| crystal | symmetry | case | functional | remark | result |
|---|---|---|---|---|---|
| aqueous-phase hydrolysis of the Ge-Si linkage by water in the Ge(GeH3)(SiH3)(OH)-SiH3 cluster representing SiGe | - | adduct-free direct route in pure H₂O, 3 explicit waters in addition to the reactants | ωB97M-V/C-PCM//B3LYP-D4 | this method missed its lab check; the change with temperature is unreliable; ωB97M-V's barriers for Ge and SiGe are far above those from measured etch rates | log10 of the Eyring rate per bond in s⁻¹ (80 °C, in pure water) -13.6; log10 of the Eyring rate per bond in s⁻¹ (160 °C, in pure water) -10.2 |
| methylated a-SiO2 representing SiOCH, with surface densities of 2.8 nm⁻² for Si-CH3 and 1.4 nm⁻² for OH | - | reaction O-H* + Ru(tmm)(CO)3 → O-Ru(CO)3(tmm·H)* (Ru(tmm)(CO)3 = tricarbonyl(trimethylenemethane)ruthenium) at a full inhibitor layer of (dimethylamino)trimethylsilane (bound by SiMe3(NMe2) + H* → SiC3H9* + C2H7N; 0.7 per nm²), 10 Pa gas pressure, 1.45 nm² cell | transition-state theory on HSE06-D3(BJ)//r²SCAN+rVV10 | not checked against measurements; one patch of a glass that a learned potential made; the slab may have a lower form; with estimated vibrations | log10 of the rate constant of the reaction from the adsorbed state in s⁻¹ (250 °C) -5.8 |
| glassy InGaZnO4 | - | In atom (bonded to 5 O and 1 H; to 6 O without the defect; 2.25 Å from the defect) at an O vacancy holding one H (charge -1; as H on metal; the missing O was bonded to 3 In and 1 Ga; nearest metals Ga at 1.5 Å, Zn at 1.9 Å, Ga at 2.2 Å, Zn at 3.2 Å and Ga at 3.3 Å) | DFT-r2SCAN | not checked against measurements; a learned potential made the glass; metals trap two of the electrons, and in HSE06 such forms are almost never as stable as charge +1; without the cell's charged background, about 0.2 eV higher per unit of positive charge; with the core hole its sign may differ | initial-state In 1s binding-energy shift (relative to its element's mean in the defect-free film) 0.25 eV; initial-state In 1s binding-energy shift (relative to the same atom without the defect) 0.37 eV |
| clean Cu(111) | - | reaction Mo(cht)(CO)3 → Mo(cht)(CO)2* + CO* (Mo(cht)(CO)3 = tricarbonyl(cycloheptatriene)molybdenum), slab cell with a surface area of 0.88 nm² | r²SCAN+rVV10 | - | Bader charge of the reacting Mo atom at the transition state 1.23 e; Bader charge of the reacting C atom at the transition state 0.82 e |
| elementary step CH2NH* → CH2N* + H* at the Ni/Si-terminated (111) surface of NiSi | - | - | optB88-vdW//rev-vdW-DF2 | not checked against measurements | reaction energy (each species adsorbed separately) -0.10 eV |
| CaF2(111) | - | reaction Ca(hfac)* + F* → Ca vacancy + CaF(hfac)(g) at a top Ca atom (originally bonded to 7 F), 1.52 nm² cell | r²SCAN+rVV10 | not checked against measurements | desorption energy of the etch product 5.63 eV |
| vapor-phase conversion of AlF3 and CH3 into AlF2 and CH3F by an abstraction mechanism | - | - | ωB97X-D3(BJ) | - | Hirshfeld charge on the Al in the first product 0.60 e; C-F distance (new bond in the second product) 1.39 Å; C-F Mayer bond order (new bond in the second product) 0.86; Hirshfeld charge on the C in the second product -0.01 e |
| a-In–Ga–Zn–O with cation ratio In:Ga:Zn = 3:1:2 | - | O atom (bonded to 2 In and 1 Ga; 2.56 Å from the defect) at an O vacancy holding two H (charge +2; as one H on metal and a hydroxyl; the missing O was bonded to 2 In, 1 Ga and 1 Zn; nearest metals In at 2.0 Å, In at 2.2 Å, Ga at 2.2 Å, Zn at 2.9 Å and Ga at 3.4 Å) | HSE06 on r²SCAN geometries | such values missed their lab check; a learned potential made the glass | quadrupole coupling C_Q of ¹⁷O 5.72 MHz |
| the aqueous equilibrium [TaF5(OH)]⁻ + HF ⇌ [TaF6]⁻ + H2O | - | - | ωB97M-V/SMD//B3LYP-D4 with no outer waters | not checked against measurements, and ωB97M-V/SMD's mean absolute error on binding constants is 8.1 log units | log10 of the equilibrium constant at 25 °C 7.5; standard Gibbs energy of reaction at 25 °C -42.7 kJ/mol |
| reactant complex of the gas-phase oxidative addition Ir(acac)(cod) + HI → IrH(acac)(cod)I | - | singlet; acac: acetylacetonate, cod: 1,5-cyclooctadiene | ωB97X-D3(BJ) | - | I-H distance (bond that the reaction breaks) 1.74 Å; I-H Mayer bond order (bond that the reaction breaks) 0.67; Ir-I distance (bond that the reaction forms) 3.55 Å; Ir-I Mayer bond order (bond that the reaction forms) 0.21; Ir-H distance (bond that the reaction forms) 1.84 Å; Ir-H Mayer bond order (bond that the reaction forms) 0.30 |
| ML-MoS2 with a substitutional F density of 1.4 nm⁻² on S sites | - | reaction S(surface) + HF(g) + 1/2 H2(g) → F(surface) + H2S(g), A = 1.40 nm² per surface cell | r²SCAN+rVV10 | not checked against measurements | mean reaction energy (from zero up to this coverage) 2.04 eV |
| zinc-blende GeSi | F-43m | Ca on Si's site | DFT-HSE06 | a charge may not be stable | transition level above valence band (-1/-2) 0.62 eV; transition level below conduction band (-1/-2) 0.48 eV |
| amorphous Ta2O5 with 4.7 OH per 100 Å² of surface | - | dimethylbis(methylcyclopentadienyl)hafnium adsorbed, slab cell with a surface area of 1.27 nm² | optB88-vdW//r²SCAN+rVV10 | not checked against measurements; one patch of a glass that a learned potential made; the slab has a lower form | molecular adsorption energy (negative if bound) -1.59 eV |
| Mg-on-In substitutional defect near the amorphous HfO2/amorphous In3GaZn2O8 heterointerface | - | at a depth of 3.2 Å in amorphous In3GaZn2O8 from interface 1 | DFT-r2SCAN | one site in one model; one charge is only metastable; the glass itself may hold the carrier; the same calculation in HSE06 missed its lab check | transition level above valence band of amorphous In3GaZn2O8 (0/-1) -0.07 eV |
| gas-phase reaction [AlEt3]2 → 2 AlEt3 | - | - | a collision-limit estimate on ωB97M(2)//PBE0-D3(BJ) | not checked against measurements | log10 of an upper bound on the high-pressure rate constant in s⁻¹ (200 °C) 11.0; log10 of an upper bound on the high-pressure rate constant in s⁻¹ (300 °C) 12.5 |
| adsorbate-free m-HfO2(-111) | - | etch step *HfCl + HCl(g) → *HfCl-Cl + H (on 1 O) (HCl splitting its H-Cl bond; once the site has reacted with 1 HCl), A = 1.31 nm² per surface cell | HSE06-D3(BJ)//r²SCAN+rVV10 | not checked against measurements; a higher saddle may lie on the way; a lower path may exist; other bonds change too; the product isn't quite the equation's; the saddle covers only a later part of the step; the saddle covers only part of the step | reverse barrier 0.28 eV |
| gas-phase dissociation HfCp2(OH)⁻ → HfCp2 + OH⁻ | - | - | ωB97M-V//ωB97X-D3(BJ) | not checked against measurements; a ground state's spin is unsure; more diffuse functions might bind the anion more; the ion is at best metastable | dissociation energy at 0 K 3.81 eV |
| reaction CHNC(CH3)NC* + O* → CNC(CH3)NC* + OH* on the Co(0001) surface | - | - | harmonic transition-state theory on r²SCAN+rVV10//rev-vdW-DF2 | the same calculation in rev-vdW-DF2 missed its lab check on barriers; its magnetic state may differ from rev-vdW-DF2's | log10 of the forward rate constant in s⁻¹ (200 °C, per site at unit coverages) 1.6; log10 of the forward rate constant in s⁻¹ (300 °C, per site at unit coverages) 3.8; log10 of the forward rate constant in s⁻¹ (400 °C, per site at unit coverages) 5.4; log10 of the backward rate constant in s⁻¹ (300 °C, per site at unit coverages) -1.4 |
| bare Pt(111) surface with adsorbed ethanethiol | - | undissociated, 0.94 molecules/nm² | rev-vdW-DF2 | - | shortest bond from adsorbate S to surface Pt 2.30 Å |
| one Cs atom on free-standing graphene with a divacancy | - | - | rev-vdW-DF2 on r²SCAN+rVV10 geometries | the same calculation in r2SCAN+rVV10 missed its lab check | binding energy (at its deepest site, against the free atom, positive if bound) 2.39 eV; energy relative to the free atom (at the transition state for passing through) 5.56 eV; energy relative to an adatom on the pristine sheet (at its deepest site) -0.85 eV; energy relative to an adatom on the pristine sheet (at the transition state for passing through) 7.09 eV |
| Rh(CH2CHCH2)(CO)* fragmentation step giving Rh(CH2CHCH2)* + CO* on a RhAl(110) slab with an Al/Rh mixed termination | - | - | rev-vdW-DF2 | this method puts whole depositions too far uphill | reaction energy (each species adsorbed separately) 0.36 eV |
| formation of CH3* and OH* from CH3OH* on the Mo/N-terminated (001) facet of β-phase Mo2N | - | - | optB88-vdW//rev-vdW-DF2 | not checked against measurements | reaction energy (each species adsorbed separately) -1.01 eV |
| Si2H6 adsorbed on Si(110), with one H on each top Si atom | - | coverage 0.80 per nm², intact | r²SCAN+rVV10 | - | vacuum level shift on adsorption 0.01 eV |
| initially bare bixbyite In2O3(111), after adsorbing 10.1 H per nm² | - | reaction H(g) → H(surface), 1.78 nm² cell | r²SCAN+rVV10 | not checked against measurements; a rebuilt layer, which a real surface needn't reach; electrons probably enter the slab's conduction band, so it's sensitive to the cell and method | mean reaction energy (from zero up to this coverage) -2.57 eV |
| α-Al2O3 | R-3c | Al monovacancy (V_Al), charge +2, spin 3/2, about C1 symmetry, nucleus: O with 4 Al at 1.86 to 2.06 Å, 2.29 Å from the atom with the most spin | DD-PBE0 on HSE06 geometries | a lower, rearranged state exists; the state is in doubt | isotropic ¹⁷O hyperfine coupling a -12.2 MHz; axial ¹⁷O hyperfine coupling b (A∥ = a + 2b) -7.82 MHz; quadrupole coupling eQVzz/h of ¹⁷O 3.33 MHz; net spin on the atom (in its Voronoi cell) 0.132 electrons |
| Ru substituting for Al at the Σ3 (112)[1-10] symmetric tilt grain boundary in RuAl with the CsCl structure | - | antisite atoms at a planar density of 1 per 0.87 nm² | DFT-PBEsol | not checked against measurements | Rice-Wang change in the work of separation per antisite atom (negative if embrittling) (antisite atom left where the cleavage finds it) 0.96 eV |
| HfF4 on O-precovered Mo(110) (half monolayer, threefold hollows, 2×1 periodicity) | - | undissociated, 0.89 molecules/nm² | r²SCAN+rVV10 | - | deformation energy of the surface 0.27 eV; deformation energy of the adsorbate 0.75 eV; interaction energy of the deformed adsorbate and surface -2.96 eV; nonlocal dispersion term of the adsorption energy -0.42 eV; zero-point energy change on adsorption 0.02 eV; highest harmonic wavenumber of the adsorbate 676 cm-1 |
| titanium nitride TiN | Fm-3m | - | DFT-r2SCAN | not checked against measurements | bulk ballistic conductance per area at 300 K (along [100]) 1.13 ×10¹⁵ S/m² |
| gaseous PtCpMe3 | - | - | ωB97M-V//PBE0-D3(BJ) | - | ground-state spin multiplicity 1 |
| Pd grown pseudomorphically on Zr(0001) | - | - | rev-vdW-DF2 | the same calculation in r2SCAN+rVV10 missed its lab check on wetting | energy per atom to add monolayer 1 from the unstrained bulk metal (negative if it wets) -1.04 eV; energy per atom to add monolayer 2 from the unstrained bulk metal 0.65 eV; energy per atom to add monolayer 3 from the unstrained bulk metal 0.34 eV; change in surface energy from the first monolayer, against the bulk metal -1.87 J/m²; binding energy per atom of the first monolayer against free atoms (positive if bound) 5.06 eV; energy per atom to bury the first monolayer under the substrate's top layer 0.39 eV |
| polar o-phase (Pca21) ZrO2 containing uncompensated O vacancies at a site concentration of 3.12% | - | zero stress, Zr32O62 supercell, single domain, axis 1 ∥ long axis, axis 3 ∥ P (fluorite reference) | DFT (LDA) | not checked against measurements | piezoelectric constant e33 -2.17 C/m²; piezoelectric constant e31 -1.10 C/m²; piezoelectric constant e32 -1.66 C/m²; piezoelectric constant e15 -0.18 C/m²; piezoelectric constant e24 0.75 C/m² |
| gas-phase dissociation GaMe2(tBu) → GaMe2 + tBu | - | - | PBE0-D3(BJ)//ωB97X-D3(BJ) | not checked against measurements | bond dissociation energy at 0 K 2.55 eV |